Computed values

* reaction Ru(hfac)2(CO)2* + O* → Ru(hfac)2(CO)* + CO2* on Ru(0001) precovered with 5.0 O per nm², 1.59 nm² cell, hfac: hexafluoroacetylacetonate: harmonic transition-state theory on rev-vdW-DF2 (remark: this method missed its lab check on clean surfaces' barriers; the barrier may be too high, as the path starts above the reactants' lowest state; a lower path, on which other bonds change too, may exist; may be too fast, as any rise to the separated fragments isn't counted) log10 of the forward rate constant in s⁻¹ at 200 °C, per site at unit coverages -7.4, log10 of the forward rate constant in s⁻¹ at 300 °C, per site at unit coverages -3.9, log10 of the forward rate constant in s⁻¹ at 400 °C, per site at unit coverages -1.4
* reaction NH3* + Cl* → NH2* + HCl* on Si/Ti-terminated C54-TiSi2(131) (axes a < b < c): harmonic transition-state theory on RPBE//rev-vdW-DF2 (remark: freeing the products takes more than this barrier; a reactant or product has no intact minimum) log10 of the forward rate constant in s⁻¹ at 200 °C, per site at unit coverages -11.8, log10 of the forward rate constant in s⁻¹ at 300 °C, per site at unit coverages -7.7, log10 of the forward rate constant in s⁻¹ at 400 °C, per site at unit coverages -4.7
* reaction Ru(C6H6)(chd)* → Ru(C6H6)* + chd* on Al-terminated RuAl(100) precovered with 16.1 H per nm², 1.61 nm² cell, chd: 1,3-cyclohexadiene: harmonic transition-state theory on optB88-vdW//rev-vdW-DF2 (remark: the same calculation in rev-vdW-DF2 missed its lab check on clean surfaces' barriers; only an estimate, as no saddle converged; may be too fast, as any rise to the separated fragments isn't counted) log10 of the forward rate coefficient in s⁻¹ at 200 °C -16.1, log10 of the forward rate coefficient in s⁻¹ at 300 °C -11.1, log10 of the forward rate coefficient in s⁻¹ at 400 °C -7.6, log10(reaction probability per collision from the gas) at 300 °C, site blocking by the layer ignored -14.9
* reaction Ir(EtCp)(chd)* + H* → Ir(chd)* + EtCpH* on Ir(211), EtCpH: 1-ethylcyclopentadiene, chd: 1,3-cyclohexadiene: harmonic transition-state theory on rev-vdW-DF2 (remark: this method missed its lab check on barriers; an adsorbate's ring lies on the surface, and has nearly left its metal; close to its periodic image, so may depend on the cell's size; a lower path, on which other bonds change too, may exist; a much lower path may exist; only an estimate, as no saddle converged) log10 of the forward rate constant in s⁻¹ at 200 °C, per site at unit coverages -10.2, log10 of the forward rate constant in s⁻¹ at 300 °C, per site at unit coverages -5.9, log10 of the forward rate constant in s⁻¹ at 400 °C, per site at unit coverages -3.0